* monoclinic Pd8BiP3 (space group Cm): hybrid DFT (HSE06) (remark: doubtful: the cell and its end members may not have kept one structure) energy of mixing ΔE_mix (reference states: Pd2P and Pd2Bi, both in space group Cmc21) -11.57 meV/atom